Relaxed structures from a DFT study of the reaction Si-O + CH3OH → Si-OCH3 + H-O of one molecule with one Si-O bond in amorphous SiO2 with one OH group to six Si (modelled as Si36O75H6)

They can include metastable forms, forms that only their symmetry keeps from distorting, and reference structures, such as a clean host or a free molecule. Many lattices were held, and may come from another functional. Learned potentials proposed many of the starting structures, and made any amorphous part.

A cell of the film with the gas or its products, at a minimum along the reaction's path (1 C, 10 H, 76 O and 36 Si atoms), relaxed in r2SCAN+rVV10:
123
Lattice="11.7475 0.0264 -0.0917 0.0264 11.8436 -0.0586 -0.0916 -0.0584 12.0127" pbc="T T T"
Si 5.61 10.421 0.04
Si 2.798 6.435 0.145
O 9.706 5.829 0.302
Si 10.081 7.385 0.296
O 9.104 10.765 0.3
O 1.976 7.796 0.481
O 0.506 9.968 0.472
Si 9.498 0.45 0.639
Si 10.11 4.323 0.735
O 2.054 5.135 0.712
O 4.289 6.667 0.743
O 11.113 0.469 0.848
O 4.946 9.27 0.949
O 6.034 11.71 0.911
Si 2.654 1.575 1.133
O 1.945 0.147 1.358
Si 0.539 11.272 1.413
O 8.878 3.652 1.537
O 11.449 4.367 1.626
Si 4.819 7.853 1.715
O 10.585 7.883 1.744
O 4.096 1.517 1.84
O 1.774 2.75 1.782
O 6.596 2.265 1.91
Si 1.305 4.288 1.854
O 8.867 1.043 2.002
Si 5.602 1.007 2.051
O 6.267 7.486 2.342
Si 8.144 2.465 2.377
O 3.7 8.014 2.881
O 7.555 9.781 2.921
H 6.956 10.534 3.039
O 0.342 10.848 2.956
O 1.715 4.972 3.251
Si 10.262 7.687 3.311
Si 7.243 8.266 3.387
O 5.75 0.237 3.49
O 8.668 7.525 3.507
O 10.992 6.347 3.82
O 8.195 2.693 3.943
O 10.877 8.933 4.125
Si 3.376 8.799 4.245
Si 0.392 9.912 4.265
O 4.247 10.149 4.275
O 1.794 9.078 4.371
H 10.083 0.913 4.671
Si 4.89 11.567 4.692
O 4.981 2.764 4.757
O 2.261 2.922 4.777
H 5.581 3.541 4.847
Si 1.926 4.506 4.774
O 6.525 8.224 4.832
H 8.353 0.494 4.857
O 6.983 4.499 4.915
O 9.77 4.36 4.992
O 3.609 0.67 5.112
Si 10.859 5.5 5.185
Si 8.352 3.62 5.329
C 9.263 0.775 5.377
Si 3.609 2.268 5.401
O 3.182 5.242 5.459
H 6.74 5.196 5.544
H 3.304 6.208 5.499
O 3.963 7.861 5.473
O 0.537 4.745 5.601
O 0.189 10.838 5.567
O 5.912 11.382 5.936
Si 5.517 7.9 6.031
H 9.498 0.031 6.133
O 8.988 2.017 6.087
O 10.495 6.551 6.352
H 9.773 2.275 6.641
O 5.95 6.479 6.676
H 0.092 3.342 6.839
O 3.424 2.483 7.001
O 8.216 4.036 6.981
O 5.624 9.046 7.144
Si 0.081 10.716 7.175
O 11.275 2.808 7.312
Si 6.205 10.548 7.297
O 7.791 10.445 7.548
O 1.178 9.64 7.618
O 10.361 10.27 7.553
O 5.268 4.186 7.709
O 0.369 0.315 7.865
Si 10.11 6.879 7.879
O 8.944 8.039 7.865
Si 3.839 3.561 8.107
Si 5.798 5.668 8.086
Si 9.031 9.632 8.199
O 2.775 4.784 8.298
O 2.336 7.382 8.277
Si 0.063 1.739 8.54
Si 8.409 4.511 8.488
O 9.68 5.511 8.634
O 5.467 11.255 8.551
O 11.39 7.465 8.656
Si 2.029 8.895 8.745
O 3.467 9.62 8.847
O 7.159 5.477 8.901
Si 3.1 6.19 9.029
O 4.707 6.445 8.98
O 3.029 0.323 9.344
O 1.347 2.284 9.341
Si 4.121 10.968 9.41
O 10.576 1.603 9.466
O 3.923 2.795 9.531
O 8.53 3.265 9.527
H 11.316 7.426 9.631
O 9.025 9.858 9.803
Si 2.748 1.776 9.978
O 1.358 9.022 10.212
Si 9.572 2.416 10.43
O 2.691 6.169 10.572
O 4.423 10.836 10.982
O 6.787 9.802 11.228
O 11.247 7.678 11.319
Si 8.387 9.646 11.273
O 8.9 1.297 11.393
O 10.369 3.44 11.399
O 2.704 1.774 11.57
Si 0.813 8.605 11.661
O 8.709 8.151 11.798

A cell of the film with the gas or its products, at a minimum along the reaction's path (1 C, 10 H, 76 O and 36 Si atoms), relaxed in r2SCAN+rVV10:
123
Lattice="11.7475 0.0264 -0.0917 0.0264 11.8436 -0.0586 -0.0916 -0.0584 12.0127" pbc="T T T"
Si 2.768 6.521 0.114
Si 5.613 10.515 0.131
O 9.62 5.927 0.392
Si 10.004 7.48 0.362
O 1.941 7.878 0.449
O 9.147 10.834 0.366
O 0.497 10.06 0.454
O 1.993 5.213 0.624
Si 9.512 0.529 0.693
Si 10.022 4.398 0.728
O 4.249 6.717 0.742
O 11.131 0.573 0.87
O 4.979 9.297 0.968
O 5.974 11.808 1.018
Si 2.708 1.616 1.155
O 1.967 0.2 1.379
Si 0.547 11.352 1.416
O 11.412 4.39 1.536
O 8.852 3.717 1.618
O 1.749 2.803 1.654
Si 4.811 7.883 1.72
Si 1.269 4.33 1.75
O 10.516 8.011 1.792
O 4.082 1.62 1.991
O 8.905 1.112 2.08
O 6.609 2.32 2.092
Si 5.586 1.069 2.201
O 6.243 7.444 2.348
Si 8.17 2.513 2.475
O 7.391 9.743 2.798
O 3.673 8.067 2.866
O 0.325 10.912 2.956
O 1.688 4.989 3.156
Si 10.232 7.766 3.354
Si 7.206 8.255 3.381
H 7.851 10.368 3.416
O 5.719 0.355 3.646
O 8.653 7.543 3.61
O 11.057 6.467 3.82
O 8.307 2.788 4.064
Si 3.338 8.843 4.231
O 10.822 9.041 4.16
Si 0.377 9.992 4.274
O 4.222 10.177 4.305
O 1.755 9.131 4.355
O 2.246 2.901 4.631
Si 1.915 4.487 4.662
O 7.009 4.885 4.719
O 6.47 8.241 4.824
O 8.693 10.799 4.829
Si 4.883 11.566 4.786
H 9.669 0.791 4.868
H 9.517 10.287 4.859
O 4.932 2.775 4.978
H 5.215 3.7 4.99
O 9.694 4.676 5.112
O 3.579 0.645 5.234
Si 8.258 3.96 5.181
Si 10.949 5.649 5.208
H 7.946 0.799 5.324
O 3.187 5.212 5.34
H 6.672 5.563 5.332
C 8.887 0.266 5.424
Si 3.485 2.24 5.446
H 3.275 6.18 5.416
O 3.888 7.873 5.448
O 0.549 4.744 5.515
O 0.148 10.902 5.586
Si 5.439 7.915 5.999
O 5.874 11.339 6.045
O 10.762 6.737 6.383
H 9.152 0.216 6.484
O 5.856 6.455 6.569
O 8.085 3.537 6.757
O 3.089 2.524 7.002
H 0.209 3.382 6.969
O 5.548 8.993 7.173
Si 0.063 10.76 7.202
Si 6.201 10.464 7.368
O 11.359 2.913 7.456
O 5.052 4.155 7.514
O 1.195 9.693 7.605
O 10.372 10.226 7.587
O 7.774 10.27 7.625
O 0.338 0.343 7.918
Si 5.695 5.573 7.931
Si 10.184 6.746 7.896
O 9.082 7.955 8.034
Si 3.644 3.591 8.061
Si 8.332 4.245 8.21
O 9.571 5.276 8.18
O 2.343 7.453 8.234
O 2.63 4.843 8.294
Si 9.072 9.569 8.28
Si 0.06 1.769 8.616
O 7.102 5.24 8.6
O 5.521 11.173 8.652
Si 2.017 8.944 8.754
O 4.69 6.37 8.903
O 11.434 6.996 8.869
Si 3.063 6.238 8.992
O 3.453 9.633 8.968
O 3.106 0.357 9.331
O 8.463 3.117 9.366
O 1.329 2.22 9.511
O 3.87 2.867 9.488
Si 4.151 10.977 9.49
O 10.578 1.603 9.553
H 11.264 7.169 9.815
O 9.061 9.889 9.871
Si 2.793 1.779 10.018
O 1.229 9.041 10.164
Si 9.499 2.427 10.407
O 2.708 6.291 10.541
O 4.409 10.902 11.071
O 10.154 3.588 11.327
Si 8.385 9.743 11.335
O 6.801 9.98 11.283
O 11.168 7.756 11.383
O 8.861 1.358 11.456
O 2.919 1.748 11.606
Si 0.752 8.677 11.65
O 8.626 8.234 11.868

A cell of the film with the gas or its products, at a minimum along the reaction's path (1 C, 10 H, 76 O and 36 Si atoms), relaxed in r2SCAN+rVV10:
123
Lattice="11.7475 0.0264 -0.0917 0.0264 11.8436 -0.0586 -0.0916 -0.0584 12.0127" pbc="T T T"
Si 5.576 10.321 0.032
O 9.853 5.707 0.053
Si 2.766 6.365 0.101
Si 10.14 7.275 0.22
O 9.235 10.631 0.198
Si 9.611 0.322 0.491
O 1.974 7.736 0.45
O 0.581 9.926 0.487
Si 10.231 4.219 0.554
O 1.973 5.067 0.616
O 11.195 0.403 0.833
O 4.233 6.564 0.77
O 4.888 9.173 0.927
O 5.933 11.64 0.886
O 8.873 3.527 1.1
Si 2.677 1.536 1.164
O 2.008 0.097 1.435
Si 0.605 11.214 1.44
O 11.415 4.3 1.642
O 10.653 7.63 1.706
Si 4.761 7.773 1.722
O 8.841 0.921 1.769
O 6.603 2.204 1.777
O 1.758 2.708 1.764
Si 1.283 4.242 1.814
O 4.104 1.539 1.901
Si 5.596 0.964 2.018
Si 8.192 2.382 2.022
O 6.212 7.407 2.346
O 7.485 9.726 2.817
O 3.665 7.974 2.906
H 6.944 10.501 3.03
O 0.365 10.761 2.962
O 1.738 4.973 3.172
Si 10.257 7.545 3.269
Si 7.221 8.219 3.334
O 8.652 7.491 3.389
O 5.79 0.229 3.469
O 8.481 2.761 3.525
O 10.847 6.188 3.882
O 10.928 8.78 4.053
O 4.252 10.148 4.241
Si 3.399 8.783 4.272
Si 0.382 9.824 4.268
O 1.818 9.056 4.456
O 5.05 2.783 4.746
O 2.335 2.959 4.734
Si 2.01 4.546 4.698
Si 4.91 11.562 4.662
O 6.582 8.183 4.818
H 5.59 3.581 4.897
O 7.176 4.473 4.936
H 8.654 0.412 4.978
Si 8.444 3.45 4.958
O 3.653 0.695 5.082
O 9.883 4.138 5.169
O 3.303 5.265 5.329
Si 10.886 5.375 5.271
Si 3.664 2.291 5.379
H 3.41 6.229 5.431
H 10.103 1.315 5.517
O 4.036 7.859 5.491
O 0.057 10.764 5.532
O 0.667 4.835 5.567
H 7.064 5.113 5.657
C 9.079 1.024 5.781
O 5.917 11.358 5.908
O 8.256 2.188 5.995
Si 5.598 7.87 6.041
O 10.474 6.356 6.473
H 9.082 0.458 6.709
O 6.052 6.459 6.718
H 0.555 3.534 6.878
O 3.491 2.52 6.978
O 5.711 9.026 7.142
Si 0.032 10.796 7.146
O 11.626 3.105 7.305
H 8.193 3.185 7.274
Si 6.216 10.554 7.279
O 8.184 4.156 7.454
O 1.154 9.758 7.626
O 10.347 10.378 7.632
O 7.796 10.519 7.554
O 0.337 0.447 7.686
O 8.93 8.098 7.66
O 5.295 4.223 7.86
Si 10.071 6.944 7.907
Si 3.84 3.576 8.129
O 2.76 4.8 8.231
Si 5.788 5.737 8.168
O 2.209 7.391 8.234
Si 9.016 9.65 8.155
Si 0.07 1.861 8.413
O 5.456 11.251 8.521
O 11.328 7.658 8.613
Si 1.993 8.926 8.696
O 3.466 9.591 8.739
Si 8.356 4.742 8.939
O 9.594 5.782 8.938
O 4.613 6.569 8.882
Si 3.031 6.221 8.962
O 10.397 1.809 9.095
O 7.039 5.671 9.18
O 3.031 0.282 9.342
Si 4.114 10.917 9.365
O 1.242 2.14 9.493
O 3.819 2.791 9.539
H 11.293 7.589 9.589
O 8.959 9.682 9.767
Si 2.705 1.713 10.008
O 8.51 3.498 9.968
O 1.407 9.046 10.201
Si 9.666 2.425 10.38
O 2.681 6.143 10.522
O 4.425 10.696 10.923
O 9.098 1.158 11.214
O 10.688 3.264 11.328
O 11.263 7.712 11.256
Si 8.393 9.507 11.263
O 6.803 9.71 11.301
O 2.772 1.676 11.601
Si 0.852 8.591 11.632
O 8.718 8.022 11.821

A cell of the film after the reaction (1 C, 10 H, 76 O and 36 Si atoms), relaxed in r2SCAN+rVV10:
123
Lattice="11.7475 0.0264 -0.0917 0.0264 11.8436 -0.0586 -0.0916 -0.0584 12.0127" pbc="T T T"
O 9.844 5.709 0.035
Si 2.764 6.378 0.093
Si 5.567 10.338 0.057
Si 10.13 7.276 0.219
O 9.258 10.627 0.183
O 1.961 7.742 0.446
Si 9.618 0.321 0.481
Si 10.224 4.222 0.535
O 0.579 9.936 0.494
O 1.972 5.075 0.595
O 4.226 6.583 0.769
O 11.194 0.412 0.853
O 5.916 11.669 0.897
O 4.879 9.196 0.959
O 8.866 3.521 1.076
Si 2.683 1.538 1.172
O 2.008 0.102 1.45
Si 0.605 11.219 1.454
O 11.409 4.309 1.621
O 8.817 0.915 1.74
O 1.747 2.715 1.734
O 10.651 7.614 1.705
Si 4.751 7.784 1.733
O 6.599 2.223 1.825
Si 1.277 4.25 1.79
O 4.096 1.558 1.939
Si 5.59 0.98 2.047
Si 8.198 2.384 2.018
O 6.201 7.411 2.353
O 7.478 9.731 2.807
O 3.651 7.973 2.916
H 6.943 10.507 3.035
O 0.366 10.755 2.973
O 1.734 4.98 3.149
Si 10.252 7.531 3.267
Si 7.218 8.227 3.331
O 8.646 7.494 3.383
O 5.786 0.228 3.488
O 8.555 2.76 3.51
O 10.826 6.166 3.878
O 10.931 8.761 4.052
O 4.242 10.149 4.249
Si 3.392 8.782 4.284
Si 0.375 9.814 4.278
O 1.813 9.054 4.477
O 2.349 2.965 4.699
Si 2.022 4.552 4.672
Si 4.899 11.56 4.676
O 5.068 2.762 4.795
O 6.584 8.202 4.818
Si 8.474 3.437 4.949
H 5.593 3.572 4.916
O 7.208 4.461 4.908
H 8.621 0.347 5.036
O 3.642 0.695 5.09
O 9.908 4.119 5.203
O 3.323 5.263 5.295
Si 10.901 5.367 5.274
H 10.089 1.29 5.435
Si 3.655 2.291 5.383
H 3.428 6.225 5.414
O 4.04 7.858 5.497
O 0.031 10.75 5.54
O 0.691 4.849 5.553
H 7.094 5.1 5.629
C 9.086 1.006 5.776
O 5.897 11.356 5.929
O 8.261 2.171 5.974
Si 5.604 7.868 6.04
O 10.496 6.357 6.47
H 9.152 0.493 6.731
O 6.063 6.449 6.697
H 0.638 3.547 6.917
O 3.44 2.529 6.977
O 5.718 9.014 7.152
Si 0.026 10.802 7.153
O 11.69 3.133 7.33
H 8.169 3.163 7.264
Si 6.221 10.543 7.288
O 8.152 4.133 7.447
O 7.806 10.516 7.534
O 8.939 8.098 7.644
O 1.157 9.772 7.63
O 0.335 0.459 7.673
O 10.354 10.384 7.669
O 5.269 4.221 7.838
Si 10.073 6.939 7.901
Si 3.812 3.586 8.123
Si 5.78 5.729 8.145
O 2.737 4.812 8.227
O 2.199 7.405 8.23
Si 9.014 9.645 8.154
Si 0.084 1.866 8.419
O 11.322 7.647 8.622
O 5.482 11.225 8.55
Si 1.99 8.937 8.701
O 4.606 6.574 8.847
O 3.467 9.591 8.75
Si 8.339 4.729 8.926
O 9.577 5.769 8.916
Si 3.025 6.235 8.95
O 10.391 1.832 9.064
O 7.021 5.656 9.169
O 3.059 0.288 9.334
Si 4.126 10.911 9.378
O 1.233 2.103 9.534
O 3.799 2.808 9.536
H 11.277 7.59 9.598
O 8.923 9.659 9.764
Si 2.715 1.705 10.018
O 8.499 3.492 9.963
O 1.396 9.059 10.203
Si 9.667 2.427 10.363
O 2.695 6.165 10.514
O 4.417 10.693 10.94
O 9.121 1.147 11.192
O 10.687 3.269 11.31
O 11.248 7.729 11.256
Si 8.385 9.505 11.271
O 6.799 9.729 11.336
O 2.816 1.653 11.61
Si 0.841 8.602 11.633
O 8.704 8.022 11.835

A cell of the film with the gas or its products, at a minimum along the reaction's path (1 C, 10 H, 76 O and 36 Si atoms), relaxed in r2SCAN+rVV10:
123
Lattice="11.7475 0.0264 -0.0917 0.0264 11.8436 -0.0586 -0.0916 -0.0584 12.0127" pbc="T T T"
Si 2.761 6.441 0.045
Si 5.564 10.413 0.034
O 9.115 10.741 0.197
O 9.648 5.788 0.285
Si 10.034 7.345 0.271
O 1.929 7.783 0.422
O 0.486 9.966 0.418
Si 9.487 0.425 0.569
O 2.029 5.119 0.579
O 4.251 6.671 0.645
Si 10.091 4.295 0.736
O 11.101 0.461 0.788
O 5.968 11.728 0.883
O 4.891 9.278 0.959
Si 2.662 1.538 1.123
O 1.919 0.131 1.387
Si 0.506 11.254 1.382
O 8.898 3.597 1.58
O 11.45 4.388 1.591
O 1.754 2.747 1.661
Si 1.306 4.288 1.75
Si 4.75 7.83 1.664
O 10.541 7.823 1.726
O 8.847 0.967 1.947
O 4.073 1.525 1.905
O 6.609 2.233 2.008
Si 5.582 0.994 2.071
O 6.188 7.438 2.298
Si 8.189 2.386 2.416
O 3.605 7.942 2.813
O 7.491 9.734 2.803
O 0.259 10.776 2.9
H 6.948 10.509 3.012
O 1.768 4.973 3.133
Si 10.189 7.61 3.288
Si 7.178 8.236 3.316
O 5.714 0.18 3.492
O 8.588 7.475 3.455
O 10.865 6.245 3.796
O 8.325 2.535 3.997
O 10.807 8.851 4.11
Si 3.277 8.739 4.17
Si 0.297 9.863 4.225
O 4.129 10.102 4.154
O 1.702 9.023 4.335
O 2.304 2.889 4.616
Si 1.942 4.469 4.649
Si 4.798 11.476 4.639
O 6.963 4.437 4.849
O 6.454 8.242 4.763
O 5.017 2.627 4.873
H 5.536 3.463 4.866
O 9.756 4.2 5.012
O 3.553 0.603 5.115
Si 10.825 5.369 5.154
H 7.493 1.318 5.427
Si 3.556 2.205 5.376
Si 8.277 3.565 5.362
O 3.19 5.187 5.373
H 6.711 5.193 5.407
H 3.286 6.155 5.427
O 3.898 7.823 5.398
O 0.553 4.683 5.465
O 0.088 10.822 5.501
Si 5.454 7.835 5.943
O 5.812 11.216 5.877
O 7.712 1.954 6.13
O 10.52 6.404 6.354
O 5.9 6.389 6.526
H 0.249 3.438 6.873
O 3.267 2.477 6.955
O 8.312 4.097 6.982
H 6.003 1.352 7.126
O 5.567 8.907 7.129
Si 0.004 10.802 7.115
Si 6.136 10.409 7.251
C 7.008 1.675 7.374
O 11.402 3.058 7.43
O 7.727 10.373 7.451
O 10.298 10.367 7.546
O 5.161 4.153 7.642
O 1.111 9.74 7.596
O 0.302 0.431 7.724
O 8.964 8.047 7.694
Si 10.11 6.882 7.828
H 7.567 0.914 7.916
H 6.948 2.587 7.939
Si 5.723 5.636 7.971
Si 3.718 3.554 8.055
Si 8.997 9.619 8.115
O 2.671 4.789 8.235
O 2.234 7.401 8.162
Si 0.025 1.816 8.504
Si 8.407 4.582 8.497
O 5.439 11.14 8.513
O 11.362 7.527 8.607
O 9.623 5.621 8.721
Si 1.934 8.906 8.679
O 7.072 5.474 8.809
O 4.625 6.46 8.81
O 3.402 9.573 8.811
Si 3.019 6.219 8.912
O 3.043 0.295 9.274
O 10.488 1.646 9.373
Si 4.082 10.903 9.376
O 1.28 2.174 9.463
O 3.84 2.792 9.477
O 8.492 3.356 9.567
H 11.276 7.461 9.579
O 8.922 9.771 9.726
Si 2.733 1.715 9.973
O 1.288 9.007 10.159
Si 9.542 2.437 10.402
O 2.66 6.228 10.467
O 4.384 10.784 10.948
Si 8.343 9.604 11.226
O 6.746 9.787 11.241
O 8.87 1.293 11.343
O 11.191 7.661 11.29
O 10.36 3.408 11.405
O 2.83 1.649 11.563
Si 0.759 8.593 11.612
O 8.662 8.118 11.778

A cell of the film with the gas or its products, at a minimum along the reaction's path (1 C, 10 H, 76 O and 36 Si atoms), relaxed in r2SCAN+rVV10:
123
Lattice="11.7475 0.0264 -0.0917 0.0264 11.8436 -0.0586 -0.0916 -0.0584 12.0127" pbc="T T T"
Si 2.759 6.574 0.053
Si 5.576 10.517 0.119
O 1.966 7.961 0.342
O 9.104 10.836 0.329
O 9.589 5.939 0.443
Si 9.997 7.486 0.382
O 0.456 10.09 0.392
O 1.928 5.301 0.565
Si 9.475 0.523 0.671
Si 9.985 4.405 0.744
O 4.229 6.761 0.713
O 11.091 0.583 0.846
O 4.921 9.364 1.03
O 5.995 11.825 0.972
Si 2.714 1.614 1.094
O 1.925 0.228 1.333
Si 0.512 11.361 1.384
O 1.787 2.848 1.53
O 11.402 4.362 1.502
O 8.84 3.708 1.657
Si 1.264 4.357 1.677
Si 4.737 7.919 1.732
O 10.501 8.02 1.812
O 4.064 1.59 1.978
O 8.864 1.094 2.06
O 6.588 2.316 2.139
Si 5.571 1.059 2.174
O 6.167 7.51 2.384
Si 8.161 2.493 2.5
O 3.554 8.052 2.837
O 7.495 9.801 2.856
O 0.295 10.909 2.918
O 1.699 4.991 3.087
H 6.972 10.584 3.09
Si 10.175 7.805 3.375
Si 7.159 8.317 3.398
O 5.717 0.233 3.572
O 8.585 7.561 3.564
O 11 6.517 3.887
O 8.325 2.733 4.099
Si 3.233 8.832 4.209
O 10.728 9.089 4.171
O 4.116 10.173 4.221
Si 0.284 10.022 4.267
O 1.656 9.133 4.363
O 2.308 2.889 4.539
Si 1.914 4.461 4.586
O 6.95 4.822 4.683
Si 4.85 11.505 4.748
O 6.414 8.355 4.826
O 4.989 2.738 4.933
H 5.314 3.651 4.908
O 9.628 4.719 5.128
O 3.608 0.644 5.216
Si 8.225 3.947 5.18
H 6.631 5.551 5.249
Si 10.947 5.613 5.222
O 3.145 5.215 5.303
Si 3.527 2.244 5.396
O 0.51 4.633 5.393
H 3.241 6.185 5.362
O 3.834 7.872 5.408
H 7.839 1.018 5.617
O 0.09 10.963 5.568
O 5.886 11.21 5.934
Si 5.375 7.988 5.998
H 8.842 11.478 6.118
C 8.388 0.599 6.454
O 5.856 6.516 6.515
O 10.907 6.584 6.509
H 9.173 1.289 6.767
O 8.025 3.54 6.753
O 3.102 2.558 6.938
H 0.284 3.289 6.894
O 5.407 9.076 7.15
Si 0.018 10.752 7.176
Si 6.304 10.478 7.343
O 11.421 2.89 7.42
O 7.429 0.426 7.531
O 5.055 4.197 7.46
O 1.187 9.704 7.526
O 7.765 9.751 7.502
O 10.348 10.18 7.585
Si 5.689 5.625 7.871
O 0.277 0.308 7.958
Si 3.647 3.628 8.002
Si 10.367 6.528 8.034
Si 8.272 4.22 8.215
O 2.622 4.869 8.23
O 9.595 5.124 8.237
O 2.313 7.479 8.183
O 9.38 7.8 8.279
Si 9.12 9.399 8.293
H 7.85 0.577 8.389
Si 0.061 1.76 8.618
O 7.093 5.287 8.559
Si 1.981 8.967 8.703
O 5.6 11.078 8.688
O 4.671 6.412 8.834
Si 3.045 6.265 8.932
O 11.625 6.542 9.034
O 3.403 9.644 8.992
O 3.213 0.383 9.239
O 3.859 2.911 9.435
O 8.344 3.06 9.358
O 10.542 1.68 9.525
O 1.339 2.157 9.524
Si 4.188 10.956 9.458
O 8.971 9.915 9.833
H 11.44 6.83 9.945
Si 2.841 1.77 9.966
O 1.1 9.046 10.063
Si 9.44 2.452 10.399
O 2.732 6.305 10.49
O 4.385 10.903 11.054
O 10.054 3.631 11.315
Si 8.345 9.727 11.314
O 6.754 9.918 11.302
O 8.828 1.354 11.431
O 11.159 7.733 11.395
O 3.001 1.7 11.555
Si 0.711 8.706 11.583
O 8.627 8.232 11.857

A cell of the film with the gas or its products, at a minimum along the reaction's path (1 C, 10 H, 76 O and 36 Si atoms), relaxed in r2SCAN+rVV10:
123
Lattice="11.7475 0.0264 -0.0917 0.0264 11.8436 -0.0586 -0.0916 -0.0584 12.0127" pbc="T T T"
Si 2.714 6.349 0.045
Si 5.486 10.327 0.034
O 9.169 10.646 0.009
O 9.645 5.707 0.209
Si 9.994 7.274 0.265
Si 9.508 0.328 0.391
O 1.962 5.015 0.527
O 1.886 7.682 0.455
O 0.484 9.874 0.539
O 11.101 0.395 0.718
Si 10.104 4.232 0.689
O 4.188 6.569 0.691
O 4.81 9.185 0.95
O 5.859 11.656 0.872
Si 2.616 1.506 1.147
O 1.901 0.086 1.407
O 8.857 3.499 1.425
Si 0.485 11.22 1.411
O 11.398 4.359 1.636
O 8.754 0.82 1.722
O 1.679 2.689 1.698
Si 1.261 4.239 1.75
O 10.471 7.689 1.748
Si 4.678 7.754 1.69
O 4.026 1.516 1.928
O 6.566 2.16 1.936
Si 5.519 0.934 2.054
Si 8.167 2.253 2.2
O 6.122 7.379 2.328
O 7.413 9.692 2.775
O 3.548 7.892 2.853
O 0.198 10.819 2.944
H 6.887 10.472 3.012
O 1.772 4.973 3.089
Si 10.12 7.569 3.319
Si 7.109 8.205 3.326
O 5.674 0.137 3.476
O 8.518 7.446 3.482
O 8.51 2.399 3.766
O 10.793 6.243 3.923
O 10.739 8.85 4.075
O 4.031 10.115 4.115
Si 3.218 8.733 4.184
Si 0.234 9.855 4.237
O 1.635 9.002 4.342
H 8.395 1.65 4.374
O 2.371 2.932 4.611
Si 2.007 4.506 4.609
Si 4.732 11.47 4.622
O 5.074 2.605 4.845
O 6.391 8.241 4.776
H 5.686 3.369 4.93
O 7.087 4.337 5.015
O 3.516 0.635 5.082
O 9.804 4.184 5.209
O 3.266 5.239 5.293
Si 10.884 5.365 5.272
Si 3.613 2.229 5.369
O 0.637 4.73 5.448
H 6.726 5.141 5.435
H 3.319 6.207 5.399
O 3.855 7.858 5.441
O 0.013 10.786 5.526
Si 8.385 3.721 5.823
O 5.688 11.181 5.883
Si 5.417 7.839 5.981
O 8.293 2.134 6.192
O 10.65 6.315 6.55
O 5.887 6.393 6.57
H 6.562 1.245 6.871
H 0.51 3.526 6.871
O 3.355 2.515 6.951
Si 11.675 10.881 7.043
O 5.548 8.897 7.174
C 7.484 1.66 7.279
O 8.278 4.461 7.269
Si 6.074 10.421 7.251
O 11.603 3.209 7.402
O 7.669 10.396 7.384
O 8.958 8.085 7.482
O 10.218 10.467 7.592
O 0.236 0.513 7.654
O 1.021 9.815 7.681
H 8.049 0.891 7.806
O 5.206 4.198 7.807
Si 10.096 6.981 7.894
H 7.222 2.457 7.972
Si 8.924 9.622 8.029
Si 3.735 3.578 8.09
Si 5.683 5.727 8.061
O 2.666 4.811 8.182
O 2.081 7.409 8.202
Si 0.008 1.901 8.442
O 5.402 11.141 8.531
O 11.249 7.781 8.68
Si 1.847 8.93 8.719
Si 8.328 4.855 8.815
O 4.519 6.576 8.772
O 3.333 9.575 8.767
Si 2.936 6.242 8.897
O 6.956 5.701 9.046
O 9.558 5.889 8.981
O 10.351 1.855 9.144
O 3.013 0.296 9.295
Si 4.032 10.884 9.368
O 1.181 2.106 9.541
O 3.737 2.815 9.511
H 11.171 7.656 9.649
O 8.767 9.589 9.636
O 8.433 3.567 9.798
Si 2.666 1.702 10.002
O 1.3 9.02 10.244
Si 9.535 2.499 10.358
O 2.625 6.176 10.464
O 4.318 10.692 10.936
O 8.928 1.239 11.185
Si 8.277 9.487 11.163
O 11.158 7.652 11.317
O 6.693 9.712 11.277
O 10.467 3.324 11.397
O 2.789 1.629 11.591
Si 0.747 8.545 11.671
O 8.608 8.026 11.774
